DFT results

* hexagonal Ti3Sn, at 3 GPa: GGA-PBEsol change in volume -2.236 %
* rhombohedral RuCo3Si8 (R-3m), at 8 GPa: r²SCAN change in volume -3.691 %
* rhombohedral antimony(III) telluride (R-3m), at 1.5 GPa: PBE+D3(BJ) change in volume -3.217 %
* BaLaSn2O6 (R32), at 12 GPa: GGA-PBE change in volume -7.698 %
* theta-TaN (P-6m2), at 9 GPa: GGA-PBEsol change in volume -2.328 %
* tetragonal Cs2NaInI6 (P4/mmm), at 0.5 GPa: GGA-PBEsol change in volume -3.315 %
* hexagonal Tl3Al (P-6m2), at 1 GPa: GGA-PBE change in volume -3.092 %
* rhombohedral SrAl2ZrO6 (R32), at 16 GPa: GGA-PBEsol change in volume -7.053 %